DFT results

[PBEsol] Fe1 Ru1 V2 (P4/mmm): lowest optical phonon at the zone centre (negative if imaginary) = 137.7 cm⁻¹
[LDA] Se4 Sn1 Zr1 (P2/m): lowest optical phonon at the zone centre (negative if imaginary) = 42.64 cm⁻¹
[PET-OMAD-S (machine-learned potential)] C4 Mo1 Ta1 V2 (C2/m): lowest optical phonon at the zone centre (negative if imaginary) = -90.15 cm⁻¹
[PET-MAD-S 1.6 (machine-learned potential)] As1 Ga1 In1 N1 (R3m): lowest optical phonon at the zone centre (negative if imaginary) = 63.98 cm⁻¹
[PET-OMat-S (machine-learned potential)] Al1 As3 Ga1 In1 (Imm2): lowest optical phonon at the zone centre (negative if imaginary) = 57.00 cm⁻¹
[PBEsol] Al4 F3 N3 (C2): lowest optical phonon at the zone centre (negative if imaginary) = 188.4 cm⁻¹
[PBE] O6 Pb2 Sn1 Ti1 (Amm2) (remark: doubtful): lowest optical phonon at the zone centre (negative if imaginary) = 35.06 cm⁻¹
[PBE] Al1 In1 P1 Sb1 (P3m1): lowest optical phonon at the zone centre (negative if imaginary) = 48.81 cm⁻¹
[SevenNet-0 (machine-learned potential)] Ge4 Nb1 Ti1 (F222): lowest optical phonon at the zone centre (negative if imaginary) = 75.15 cm⁻¹
[PBEsol] Al2NP (P3m1): lowest optical phonon at the zone centre (negative if imaginary) = 147.2 cm⁻¹
[MACE-MPA-0 (machine-learned potential)] C1 Mo3 N1 Ti1 (Imm2): lowest optical phonon at the zone centre (negative if imaginary) = 100.6 cm⁻¹
[EAM (force field)] Co2 Ni2 Pd1 (I4mm): lowest optical phonon at the zone centre (negative if imaginary) = 100.8 cm⁻¹